(01-12) GaF<sub>3</sub> with one additional GaF<sub>3</sub> unit, ligand transfer F* + SiCl2(CH3)2 → Cl* + SiFCl(CH3)2, which hands Cl to the added Ga atom (originally bonded to 6 F), 2.01 nm^2 surface supercell
functional: r2SCAN+rVV10
Bader atomic charge of the reacting fluorine atom in the transition-state structure: -0.83 e
Bader atomic charge of the reacting silicon atom in the transition-state structure: 2.94 e
Bader atomic charge of the reacting chlorine atom in the transition-state structure: -0.60 e

diamond(100)-(2×1), with one F on each dimer atom, etch step (*C)2(*CF)CF + F(g) → (*C)(*CF)CF2 + *C• (F• breaking the C-C back bond), 1.01 nm² cell
functional: r2SCAN+rVV10
Bader atomic charge of the reacting fluorine atom in the transition-state structure: -0.43 e